Calculated properties

Crystal & Space group & Case & Theory & Remark & Defect formation enthalpy ΔH$_f$ [eV] \\
\hline
Ge$_5$Si$_7$ & Cm & neutral Si vacancy (site 2 of 7), 36-atom cell, Ge-rich & PBEsol & - & 2.99 \\
HfZrO$_4$ (hafnium zirconium oxide) & P2$_1$/m & neutral O vacancy (site 2 of 4), 24-atom cell, from the pure elements & PBEsol & - & 5.96 \\
beta-Ge3N4 & P63/m & neutral Ge interstitial, 28-atom cell, Ge-rich & PBE & - & 4.62 \\
alpha-Cr$_2$O$_3$ & - & neutral H in an interstitial position, 40-atom cell, Cr-rich & LDA & doubtful: it includes the strain energy of another functional's geometry & 1.30 \\
MgZn$_5$O$_6$ (magnesium zinc oxide) & Cm & neutral Zn vacancy (site 2 of 5), 36-atom cell, from the pure elements & r²SCAN & - & 6.19 \\
Si$_5$GeN$_8$ & Pm & neutral antisite Ge on the Si sublattice (site 2 of 5), 42-atom cell, from the pure elements & SevenNet-0 (machine-learned potential) & - & 2.53 \\
zinc-blende InSb & F-43m & neutral Sb vacancy, 32-atom cell, In-rich & PBE & - & 1.93 \\
2H-WS$_2$ & - & neutral W vacancy, 24-atom cell, S-rich & r²SCAN & doubtful: it includes the strain energy of another functional's geometry & 3.83 \\
TiSiN$_2$O & Cc & neutral antisite Si on the Ti sublattice, 40-atom cell, from the pure elements & r²SCAN & - & 0.74 \\
Pb$_3$ZrTi$_2$O$_9$ (lead zirconium titanium oxide) & Pmm2 & neutral antisite Zr on the Pb sublattice (site 1 of 2), 30-atom cell, from the pure elements & BLYP & doubtful: it includes the strain energy of another functional's geometry & -2.48 \\
MgZnO2 & P-6m2 & neutral F interstitial, 32-atom cell, from the pure elements & SevenNet-0 (machine-learned potential) & - & -1.09 \\
SnGeO$_4$ & Cmmm & neutral Sn vacancy, 24-atom cell, from the pure elements & LDA & doubtful & 11.81 \\
Ga$_3$Al$_3$As$_5$Sb & P3m1 & neutral As vacancy (site 2 of 5), 48-atom cell, from the pure elements & PW91 & doubtful: it includes the strain energy of another functional's geometry & 3.55 \\
CuAu-I GaAlAs$_2$ & - & neutral As vacancy, 64-atom cell, from the pure elements & LDA & - & 3.58 \\
Ge$_4$STe$_3$ & Pm & neutral antisite Ge on the Te sublattice (site 3 of 3), 32-atom cell, from the pure elements & PBEsol & doubtful & 1.31 \\
α-Ga$_4$GeO$_8$ & C2/m & neutral Ga vacancy (6-fold site), 26-atom cell, from the pure elements & PBE & - & 9.40 \\
Hf2S2TeSe & P3m1 & neutral Se-on-Te antisite (site 1 of 2), 36-atom cell, from the pure elements & LDA & doubtful: it includes the strain energy of another functional's geometry & -0.74 \\
Cu$_2$AlGaS$_4$ (copper aluminum gallium sulfide) & P$\bar{3}$m1 & neutral Ga vacancy, 32-atom cell, from the pure elements & SevenNet-0 (machine-learned potential) & - & 2.65 \\
intermetallic TaNbAl$_6$ & C2/m & neutral antisite Ta on the Al sublattice (next to 8 Al, 1 Nb and 3 Ta), 24-atom cell, from the pure elements & PBE & - & 1.64 \\
MgCdPI & P3m1 & neutral antisite P on the I sublattice, under -1% of biaxial strain in the (0001) plane (on the ordered crystal's own axes), 36-atom cell, from the pure elements & r²SCAN & doubtful: it includes the strain energy of another functional's geometry & 1.63 \\
HfPtSi (hafnium platinum silicide) & F$\bar{4}$3m & neutral Hf vacancy, 24-atom cell, from the pure elements & rSCAN & doubtful: it includes the strain energy of another functional's geometry & 5.33 \\
BiRuO$_3$ (bismuth ruthenium oxide) & R3c & neutral antisite Ru on the Bi sublattice, 30-atom cell, from the pure elements & SevenNet-0 (machine-learned potential) & doubtful: it relaxed to a cell whose proportions differ from the given one's by over 8% & 1.40 \\
MgHf & R-3m & neutral Hf vacancy, 32-atom cell, Hf-rich & AM05 & doubtful: it includes the strain energy of another functional's geometry & 2.26 \\
NbMoAl10 & R-3 & neutral Mo vacancy, 48-atom cell, from the pure elements & rVV10 & doubtful: it includes the strain energy of another functional's geometry & 2.88 \\
InGa3Te2Se2 & P3m1 & neutral Ga-on-Te antisite (next to 3 Ga), 32-atom cell, from the pure elements & LDA & doubtful: it includes the strain energy of another functional's geometry & 2.09 \\
α-SnO & - & neutral O vacancy, 32-atom cell, Sn-rich & PBE+D3(BJ) & - & 1.15 \\
GaAlNAs & P3m1 & neutral antisite Al on the Ga sublattice, 36-atom cell, from the pure elements & PBE+D4 & doubtful: it includes the strain energy of another functional's geometry & -1.10 \\
intermetallic PtAuIn$_4$ & R$\bar{3}$m & neutral Au vacancy, 24-atom cell, from the pure elements & PBEsol & - & 1.36 \\
TaN (tantalum nitride) & P$\bar{3}$m1 & neutral O in an interstitial position, 36-atom cell, N-rich & PBEsol & - & 1.79 \\
AgI (silver iodide) & I$\bar{4}$m2 & neutral I vacancy, under +3% of biaxial strain in the (001) plane, 32-atom cell, Ag-rich & r²SCAN & doubtful: it includes the strain energy of another functional's geometry & 2.73 \\
tetragonal ZrO$_2$ & - & neutral O vacancy, 24-atom cell, Zr-rich & PBE & - & 0.72 \\
W$_3$MoB$_8$ (tungsten molybdenum boride) & P3m1 & neutral W vacancy (site 2 of 3), 48-atom cell, from the pure elements & PBE & - & 2.21 \\